Computed values

crystal	symmetry	functional	result
Ca3Cu2Si3	Cmcm	DFT (r2SCAN)	unscreened intraband plasma energy 3.14 eV; unscreened plasma energy (minimum over polarisation directions) 1.86 eV; lowest volume plasmon energy E_p 13.65 eV; solar absorptance of an opaque sample 51 %; T_vis of a 10 nm film 30 %; energy width ΔE of the hyperbolic window 0.10 eV
MgIrB₄	No. 55	DFT (r2SCAN)	unscreened intraband plasma energy 2.58 eV; unscreened plasma energy (minimum over polarisation directions) 2.30 eV; lowest volume plasmon energy E_p 22.80 eV; solar absorptance of an opaque sample 62 %; T_vis of a 10 nm film 34 %; energy width ΔE of the hyperbolic window 0.00 eV
Ca₂Mg₃Pd₄	No. 64	DFT (r2SCAN)	unscreened intraband plasma energy 3.34 eV; unscreened plasma energy (minimum over polarisation directions) 3.15 eV; lowest volume plasmon energy E_p 8.44 eV; Q_LSP (−ε′/ε″) at 633 nm 0.89; solar absorptance of an opaque sample 31 %; T_vis of a 10 nm film 40 %
MgAuZn₂	No. 63	DFT (r2SCAN)	unscreened intraband plasma energy 6.90 eV; unscreened plasma energy (minimum over polarisation directions) 5.24 eV; lowest volume plasmon energy E_p 10.11 eV; Q_LSP (−ε′/ε″) at 633 nm 1.1; solar absorptance of an opaque sample 21 %; T_vis of a 10 nm film 20 %
Ag2Au7Ge2	Immm	DFT (r2SCAN)	unscreened intraband plasma energy 5.70 eV; unscreened plasma energy (minimum over polarisation directions) 5.65 eV; Q_LSP (−ε′/ε″) at 633 nm 0.91; solar absorptance of an opaque sample 25 %; T_vis of a 10 nm film 27 %; energy width ΔE of the hyperbolic window 0.00 eV
LaPd₂Si	No. 63	DFT (r2SCAN)	unscreened intraband plasma energy 4.02 eV; unscreened plasma energy (minimum over polarisation directions) 2.97 eV; lowest volume plasmon energy E_p 13.26 eV; Q_LSP (−ε′/ε″) at 633 nm 0.03; solar absorptance of an opaque sample 45 %; T_vis of a 10 nm film 35 %
La₆PdAg₅	No. 65	DFT (r2SCAN)	unscreened intraband plasma energy 4.30 eV; unscreened plasma energy (minimum over polarisation directions) 4.03 eV; lowest volume plasmon energy E_p 10.54 eV; Q_LSP (−ε′/ε″) at 633 nm 0.17; solar absorptance of an opaque sample 42 %; T_vis of a 10 nm film 33 %
Sr₂PdSn	No. 38	DFT (r2SCAN)	unscreened intraband plasma energy 3.11 eV; unscreened plasma energy (minimum over polarisation directions) 1.75 eV; lowest volume plasmon energy E_p 6.62 eV; Q_LSP (−ε′/ε″) at 633 nm 0.33; solar absorptance of an opaque sample 51 %; T_vis of a 10 nm film 43 %
Ag₅Au₅Al₂	No. 12	DFT (r2SCAN)	unscreened intraband plasma energy 6.78 eV; unscreened plasma energy (minimum over polarisation directions) 6.49 eV; Q_LSP (−ε′/ε″) at 633 nm 1.8; solar absorptance of an opaque sample 20 %; T_vis of a 10 nm film 36 %; energy width ΔE of the hyperbolic window 0.00 eV
Sc₃RuRh₂Si₃	No. 38	DFT (r2SCAN)	unscreened intraband plasma energy 4.47 eV; unscreened plasma energy (minimum over polarisation directions) 1.61 eV; lowest volume plasmon energy E_p 18.14 eV; solar absorptance of an opaque sample 43 %; T_vis of a 10 nm film 30 %; energy width ΔE of the hyperbolic window 0.88 eV
C15 ZrFe2	Fd-3m	DFT (r2SCAN)	unscreened intraband plasma energy 3.79 eV; lowest volume plasmon energy E_p 17.38 eV; Q_LSP (−ε′/ε″) at 633 nm 0.06; solar absorptance of an opaque sample 41 %; T_vis of a 10 nm film 17 %; average imaginary part of the interband relative permittivity (800–2500 nm) 34
FeNi₄Cu₃	No. 139	DFT (r2SCAN)	unscreened intraband plasma energy 5.62 eV; unscreened plasma energy (minimum over polarisation directions) 5.54 eV; Q_LSP (−ε′/ε″) at 633 nm 0.52; solar absorptance of an opaque sample 31 %; T_vis of a 10 nm film 22 %; energy width ΔE of the hyperbolic window 0.00 eV
SrRhPtAl₅	No. 44	DFT (r2SCAN)	unscreened intraband plasma energy 4.87 eV; unscreened plasma energy (minimum over polarisation directions) 4.04 eV; lowest volume plasmon energy E_p 14.88 eV; Q_LSP (−ε′/ε″) at 633 nm 0.67; solar absorptance of an opaque sample 37 %; T_vis of a 10 nm film 37 %
MoMnIr₆	No. 123	DFT (r2SCAN)	unscreened intraband plasma energy 5.43 eV; unscreened plasma energy (minimum over polarisation directions) 4.77 eV; Q_LSP (−ε′/ε″) at 633 nm 0.06; solar absorptance of an opaque sample 31 %; T_vis of a 10 nm film 7 %; energy width ΔE of the hyperbolic window 0.00 eV
Ti₄InGe₇	No. 119	DFT (r2SCAN)	unscreened intraband plasma energy 2.31 eV; unscreened plasma energy (minimum over polarisation directions) 1.42 eV; lowest volume plasmon energy E_p 17.47 eV; solar absorptance of an opaque sample 43 %; T_vis of a 10 nm film 15 %; energy width ΔE of the hyperbolic window 0.00 eV
Mg3Ni4Ga	I4/mmm	DFT (r2SCAN)	unscreened intraband plasma energy 5.88 eV; unscreened plasma energy (minimum over polarisation directions) 5.81 eV; lowest volume plasmon energy E_p 15.02 eV; Q_LSP (−ε′/ε″) at 633 nm 0.53; solar absorptance of an opaque sample 37 %; T_vis of a 10 nm film 39 %